{"compound": "barium titanium oxide", "space_group": "C2/m", "system": "V_O⁰ center (site 3 of 3), vs. pure elements, 30 atoms/cell", "method": "PBEsol", "formation enthalpy [eV]": 5.6}
{"compound": "V9Se8", "space_group": "P1", "system": "S substituting for Se (site 2 of 8), 1 in 16", "method": "PBEsol", "substitutional energy [eV]": -0.7}
{"compound": "ordered ZnSe0.75Te0.25", "space_group": "Pmm2", "system": "S_Te center, 1 in every 4 substituted", "method": "HSE06+D3(BJ)", "computed largest spacing between adjacent energy levels near the Fermi level [eV]": 2.443, "computed energy gap between occupied and unoccupied states [eV]": 2.443}
{"compound": "Ir4CuGa3", "space_group": "I4/mmm", "method": "PET-OMat-S (machine-learned potential)", "bulk modulus B [GPa]": 219}
{"compound": "HfMn2 (10-10) surface", "space_group": "P63/mmc", "system": "t_film = 4.2 Å", "method": "r2SCAN", "remark": "doubtful: the cell isn't fully relaxed", "workfunction [eV]": 3.9}
{"compound": "MoV3Se8", "space_group": "Pm", "system": "Vac_V⁰ center (site 1 of 3), 24-atom host supercell", "method": "r2SCAN", "average DOS within approximately ±0.4 eV of the Fermi level [states/eV per atom]": 0.346, "spin polarization near the Fermi level [%]": 10.06, "net spin magnetisation per cell [μ_B]": 2.445, "largest atomic spin magnetic moment [μ_B]": 1.029}
{"compound": "Sr6Zn5Al", "space_group": "P2/m", "system": "Ga_Al center, 1 in every 4 substituted", "method": "r2SCAN", "average DOS within approximately ±0.4 eV of the Fermi level [states/eV per atom]": 0.660}
{"compound": "ScAgF4 (010) surface", "space_group": "P21/c", "system": "t_film = 5.2 Å", "method": "PET-MAD-S 1.6+D3(BJ) (machine-learned potential)", "surface energy σ [J/m2]": 0.4}